Formula; Space group; Case; Theory; Remark; Result
the gas-phase reaction Zr(MeCp)2Me(OMe) → Zr(MeCp)2Me + OMe; -; -; r2SCAN-D4//PBE0-D3(BJ); not checked against measurements; bond dissociation enthalpy at 298 K 406.7 kJ/mol
monoclinic hafnium(IV) oxide; -; P_Hf defect, total spin moment of 0 μB in the +1 charge state and 1 μB in the 0 charge state, with a metastable structure in the +1 charge state; DFT (r2SCAN); "one charge is never the lowest (negative U); one vibration describes it poorly; such values missed their lab check"; "Huang Rhys factor (charge +1, from the geometry of charge 0) 34; effective phonon energy (charge +1, along the +1/0 configuration coordinate) 63 meV; effective phonon energy (charge 0, along the +1/0 configuration coordinate) 32 meV"
pristine CoSi2(111) terminated by a complete Si–Co–Si triple layer; -; "surface Co atom (bonded to H and 7 Si; 0.5 Å below the adsorbate-free surface's top heavy atom) beside adsorbed atomic H, θ = 0.91 nm⁻²"; RPBE ΔSCF on r2SCAN+rVV10 geometries; "its lab check passed, but had no case like this; its calibration, in a metal, may not carry over"; core-level Co 2p3/2 binding energy (from the Fermi level, calibrated to one measured line) 778.47 eV
amorphous-phase Al2O3; -; one Kr atom, in one cell's bottleneck window, ringed by 6 aluminum and 6 oxygen atoms, centered 1.17 Å from the nearest atom of the unperturbed matrix, closest approach 2.39 Å between krypton and aluminum; PBE0-D3(BJ) on r2SCAN+rVV10 geometries; "not checked against measurements; a learned potential made the glass; bonds of the glass change; a lower path may be missing"; "barrier to permeation (highest point of the easiest path through the glass, relative to the free gas) 6.98 eV; barrier to diffusion (highest point of the easiest path through the glass, relative to the lowest site) 5.86 eV"
electron-induced ion-pair dissociation of gaseous GeCl2(CO) into CO⁺ and GeCl2⁻; -; -; r2SCAN-D4//ωB97X-D3(BJ); not checked against measurements; thermochemical threshold energy at 0 K 12.45 eV
one O2 molecule on free-standing monolayer 1H-WSe2 with two Se vacancies, one in each face and as close as they can be; -; -; r2SCAN+rVV10; "r2SCAN+rVV10 missed its lab check on the few such cases measured; one such state, which may not be the lowest"; energy relative to the free gas (dissociated and chemisorbed) -8.90 eV
In2O3 with an amorphous structure; -; "O atom (bonded to 4 In; 3.64 Å from the defect) at interstitial H (charge -1; as a hydroxyl; nearest metals In at 2.6 Å, In at 2.7 Å, In at 2.8 Å, In at 2.9 Å and In at 3.0 Å)"; DFT (r2SCAN); "not checked against measurements; a learned potential made the glass; metals trap two of the electrons, and in HSE06 such forms are almost never as stable as charge +1; includes a lasting rearrangement of the glass; without the cell's charged background, about 0.2 eV higher per unit of positive charge; with the core hole its sign may differ"; "initial-state O 1s binding-energy shift (relative to its element's mean in the defect-free film) 0.38 eV; initial-state O 1s binding-energy shift (relative to the same atom without the defect) 0.16 eV"
gas-phase dissociative ionization e⁻ + Te(NH2)(NEtMe) → Te(NEtMe)⁺ + NH2 + 2 e⁻; -; -; PBE0-D3(BJ)//ωB97X-D3(BJ); "not checked against measurements; a ground state's spin is unsure"; thermochemical threshold energy at 0 K 9.49 eV
NO on H-precovered Ru(0001) at one monolayer, H in fcc hollows; -; not dissociated, surface concentration 0.99E14 cm-2; vdW-DF2; "not checked against measurements; a bond of the surface opens"; adsorption energy (negative if bound) -0.91 eV
monoclinic zirconium(IV) oxide; -; O_i defect, ground-state structure at each charge state q; DD-r2SCAN; not checked against measurements; "transition level above valence band (+2/0) 1.26 eV; pressure coefficient of the transition level's height above the valence band (+2/0) 1 meV/GPa; pressure coefficient of the transition level's depth below the conduction band (+2/0) 1 meV/GPa"
gas-phase reaction [AlCl2Br]2 → 2 AlCl2Br; -; -; r2SCAN-D4//PBE0-D3(BJ); -; dissociation enthalpy at 298 K 126.4 kJ/mol
gaseous NH2F; -; name: fluoroamine; ωB97M-V//ωB97X-D3(BJ); not checked against measurements; "adiabatic ionization energy 10.33 eV; adiabatic electron affinity (the anion is in loosely held pieces) 1.20 eV; anion vertical detachment energy (the anion is in loosely held pieces) 4.03 eV"
ZrSi; Cmcm; 0.2 at.% excess Si; RPBE + transition-state theory with r2SCAN vibrations; "the same calculation in r2SCAN missed its lab check on diffusion in compounds; a lower path may exist"; "Arrhenius activation energy at 300 °C of the net-transport (not tracer) diffusivity of whole formula units (along b) 5.23 eV; log10 of the net-transport (not tracer) diffusivity of whole formula units in cm²/s at 100 °C (along b) -71.1; log10 of the net-transport (not tracer) diffusivity of whole formula units in cm²/s at 300 °C (along b) -46.6; log10 of the net-transport (not tracer) diffusivity of whole formula units in cm²/s at 400 °C (along b) -39.7"
BaHg; Pm-3m; r2SCAN-relaxed structure; r2SCAN + SOC + Boltzmann transport with a constant mean free path; not checked against measurements; "transverse orbital magnetoresistance Δρ/ρ (averaged over three axes, with field times mean free path at 100 T nm) 0.39 %; transverse orbital magnetoresistance Δρ/ρ (averaged over three axes, with field times mean free path at 1000 T nm) 24 %; longitudinal orbital magnetoresistance Δρ/ρ (averaged over three axes, with field times mean free path at 100 T nm) 0.055 %; longitudinal orbital magnetoresistance Δρ/ρ (averaged over three axes, with field times mean free path at 1000 T nm) 1.8 %"
free pair of neutral carbon and germanium atoms; -; CM-frame energies, classical scattering off the repulsive wall of the lowest electronic state found; scalar-relativistic CCSD(T); not checked against measurements; "momentum-transfer cross section (at 100 eV) 2.15 Å²; momentum-transfer cross section (at 300 eV) 1.18 Å²; momentum-transfer cross section (at 1000 eV) 0.559 Å²; momentum-transfer cross section (at 3000 eV) 0.234 Å²"
gas-phase ligand exchange SiH3N(CH3)2 + AlI3 → SiH3I + Al(N(CH3)2)I2; -; -; ωB97X-D3(BJ); -; "Si-N distance (reacting bond in the first reactant) 1.72 Å; Si-N Mayer bond order (reacting bond in the first reactant) 1.11; Hirshfeld charge on the Si in the first reactant 0.34 e; Al-I distance (reacting bond in the second reactant) 2.43 Å; Al-I Mayer bond order (reacting bond in the second reactant) 1.29; Hirshfeld charge on the Al in the second reactant 0.35 e"